Calculated properties

We ran r²SCAN on Sr2Pd3SnAs4 (P-4m2) and found that its V_zz(Sr) is 0.82 ×10²¹ V/m², its asymmetry parameter η of the Sr EFG tensor is 0.91, its Sr NQCC (absolute value) is 6.06 MHz, its frequency of the uppermost Sr NQR line is 0.939 MHz, its V_zz(Sn) is -11.8 ×10²¹ V/m² and its asymmetry parameter η of the Sn EFG tensor is 0.00.

When Y₃VO₅(OH)₃ (P2₁/m) is calculated with r2SCAN+U, the volume per atom is 11 Å3/atom.